DFT results

OFR2 predicts that SrPd₂As₂P₂ (Immm, no. 71) has a mean density of states in a window of roughly ±0.4 eV centred on EF of 0.282 states/eV per atom.
HSE12s predicts that Sr₂Pb₄TeSe₅ (C2, no. 5) has a theoretical bandgap energy of 1.72 eV.
GGA-PBEsol predicts that FeCo₄Ni (P3m1, no. 156) has a bulk elastic modulus of 217 GPa.
PET-OMat-S (machine-learned potential) gives Hf substituting for V in D022 VPt3 (I4/mmm) (1 in 9) a substitutional energy of -2.00 eV.